Computed values

We ran r2SCAN+rVV10 on a single Mg adatom at a B step (with a triangular microfacet) of Mg(0001) and found that its energy at the step's foot relative to the terrace is -0.725 eV.

When isolated Au(ads) at step B (triangular microfacet) of Ti(0001) is calculated with RPBE, the energy at the step's foot relative to the terrace is -0.173 eV.

We ran RPBE on a single Hf adatom at an A step (with a square microfacet) of Ag(111) (remark: the adatom is metastable, as it's lower once it enters or rearranges the surface) and found that its energy at the step's foot relative to the terrace is -0.856 eV.

When a single Bi adatom at a close-packed step of Al(100) is calculated with r2SCAN+rVV10, the energy at the step's foot relative to the terrace is -0.007 eV.

When a single Bi adatom at an A step (with a square microfacet) of Os(0001) is calculated with RPBE, the energy at the step's foot relative to the terrace is -1.021 eV.